First-principles data

Calculations on VWNb2O8 (C2/m, monoclinic) with DFT (PBE) (remark: not the ground state) yield a shortest O–neighbor distance in the first coordination shell of 1.967 angstrom and a largest O–ligand distance in the first coordination shell of 2.072 angstrom.